compound, space group, functional, remark, m_h* (harmonic average over directions) [m_e]
SnBiSbTe4, R3m, r²SCAN+rVV10, -, 0.068
AlIn3Sb2As2, Cmm2, rSCAN, doubtful: the gap is so narrow that the bands may be inverted, 0.078
Na2ZnGeO4, C2/m, AM05+U, doubtful, 1.808
sinoite (Si2N2O), -, r²SCAN, -, 2.384